DFT results

a lone Mg adatom on stepped Ru(0001) at the B step (triangular microfacet) was studied in transition-state theory on r2SCAN+rVV10 with PBEsol's prefactor (remark: this method missed its lab check on barriers; the slab's magnetism may be an artefact), where its rate per path of hopping along the step's foot (25 °C) equals 1.2e+08 s⁻¹, its rate per path of hopping along the step's foot (100 °C) equals 9.1e+08 s⁻¹, its rate per path of hopping along the step's foot (250 °C) equals 9.1e+09 s⁻¹ and its rate per path of hopping along the step's foot (400 °C) equals 3.3e+10 s⁻¹.